First-principles data

Calculations on an O atom (bonded to 3 Zn; 2.99 Å from the defect) at an O vacancy (charge +2; the missing O was bonded to 1 In, 1 Ga and 1 Zn; nearest metals In at 2.2 Å, Zn at 2.7 Å, Ga at 2.8 Å, Zn at 3.0 Å and Zn at 3.2 Å) in amorphous InGaZnO4 of low density (5.24 g/cm³) with HSE06 on r²SCAN geometries (remark: such values missed their lab check; a learned potential made the glass) yield a ¹⁷O QCC (C_Q) of 4.22 MHz.